Computed values

crystal  case  theory  remark  result
interstitial hydrogen in amorphous indium aluminum zinc oxide (In:Al:Zn = 3:1:2)  simulation cell of 154 atoms, sample ID 4  r2SCAN  a learned potential made the glass; not checked against measurements  average relative energy across all O sites, with the most stable configuration found as zero, charge +1 0.99 eV; energy scatter (1σ) over all O sites, charge +1 0.37 eV
missing oxygen atom in the amorphous In2O3 network  simulation cell of 180 atoms, sample ID 2  r2SCAN  a learned potential made the glass; not checked against measurements  E_mean over all locally relaxed O sites − E_min (lowest found), charge state +2 1.46 eV
interstitial H in amorphous In-Sn-Zn oxide (In:Sn:Zn = 1:1:1)  150-atom sample no. 1  r2SCAN  a learned potential made the glass; not checked against measurements  average relative energy across all O sites, with the most stable configuration found as zero, charge +1 1.04 eV; energy scatter (1σ) over all O sites, charge +1 0.36 eV